Computed values

1. Ca₆La₆ScGa₆Al₆Hf₆SbO₄₈ (R3̄, #148): r²SCAN Young's modulus 185 GPa
2. Zn(OH)₂·H₂O (P1, #1): r²SCAN Young's modulus 34 GPa